AgNbO3–KxAg1−xTaO3 (x = 0.5) heterointerface, strained to K0.5Ag0.5TaO3 (001)
functional: a dielectric-dependent hybrid + spin-orbit coupling
remark: this method failed a lab check: barrier for electrons
CBM of the second layer relative to the first layer: 0.756 eV